{"formula": "ordered TiSi0.5Ge0.5", "sg": "C2/m", "xc": "PBEsol", "near-Fermi-level density of states (DOS, window half-width ≈ 0.2 eV) [states/eV per atom]": 0.592, "average electron speed at the Fermi level [10⁵ m/s]": 3.707}
{"formula": "Ir2Ni2GeSi", "sg": "P3m1", "xc": "PET-OMat-S (machine-learned potential)", "elastic modulus C44 [GPa]": 26.03}
{"formula": "B2NAs", "sg": "P-6m2", "xc": "GFN1-xTB (tight binding)", "remark": "doubtful: it relaxed to a cell whose proportions differ from the given one's by over 8%", "elastic modulus C11 [GPa]": -1185, "elastic modulus C12 [GPa]": 1920, "elastic modulus C13 [GPa]": 13.20, "elastic modulus C33 [GPa]": 43.55, "elastic modulus C44 [GPa]": 8.39}
{"formula": "cuprite (red copper oxide)", "case": "+2% [110] uniaxial strain, lateral dimensions fixed", "expt.": "unstrained Cu2O (Pn-3m): band gap = 2.2 eV (0 K)", "xc": "PBEsol", "computed band-gap energy [eV]": 0.47}
{"formula": "trigonal tellurium", "sg": "P3121", "expt.": "band gap = 0.33 eV", "xc": "GW (G0W0 from PBE)", "computed band-gap energy [eV]": 0.47}
{"formula": "Ti3Bi", "sg": "P63/mmc", "case": "biaxially strained by +2% in the (0001) plane", "xc": "PW91+SOC", "near-Fermi-level density of states (DOS, window half-width ≈ 0.2 eV) [states/eV per atom]": 1.611}
{"formula": "ordered In0.875Ga0.125As", "sg": "Pm", "xc": "r2SCAN", "remark": "doubtful: the gap is so narrow that the bands may be crossed or inverted", "computed direct band gap [eV]": 0.064}
{"formula": "ordered MoSe1.5Te0.5", "sg": "P3m1", "case": "biaxially strained by -2% in the (0001) plane", "xc": "PBE+D3(BJ)", "atomic volume [Å³ per atom]": 20.1}
{"formula": "Ir2CoPtAl4", "sg": "Cmmm", "xc": "r²SCAN+rVV10", "near-Fermi-level density of states (DOS, window half-width ≈ 0.2 eV) [states/eV per atom]": 0.211, "spin polarisation of the electronic states near the Fermi level [%]": 41.58, "largest single-site spin moment (m_max) [μ_B]": 1.243}
{"formula": "YAlN2", "sg": "P4/mmm", "xc": "SevenNet-0 (machine-learned potential)", "atomic volume [Å³ per atom]": 12.2}
{"formula": "Li2Ta2O3Te3", "sg": "R3", "xc": "r2SCAN", "remark": "doubtful: it includes the strain energy of another functional's geometry", "ΔEf [eV atom⁻¹]": -1.34}
{"formula": "Ir2CoNi5Si8", "sg": "Pm", "case": "biaxially strained by +1.5% in the (001) plane", "xc": "PBE", "largest Si–ligand distance in the first coordination shell [angstrom]": 2.757, "(001) out-of-plane strain [%]": -1.432}
{"formula": "AgNi2Sn", "sg": "Pmm2", "xc": "MACE-MPA-0 (machine-learned potential)", "ΔEf [eV atom⁻¹]": 0.01}
{"formula": "ordered AlP0.5As0.5", "sg": "P3m1", "xc": "PET-OMAD-S+D3(BJ) (machine-learned potential)", "elastic modulus C44 [GPa]": 31.07, "Poisson's ratio (Voigt–Reuss–Hill average)": 0.303, "Vickers hardness (empirical model) [GPa]": 5.694, "longitudinal sound speed in the polycrystalline material [km/s]": 6.502, "speed of sound (shear waves, polycrystal) [km/s]": 3.460, "Debye temperature (elastic) [K]": 416.7}
{"formula": "MoSeTe", "sg": "P63mc", "xc": "r²SCAN+rVV10", "softest optical mode frequency at q = 0 (negative if unstable) [cm⁻¹]": 24.57}
{"formula": "La2Pd4Ga3Al3", "sg": "P6/mmm", "xc": "PBEsol", "elastic modulus C33 [GPa]": 210.3, "elastic modulus C44 [GPa]": 55.27}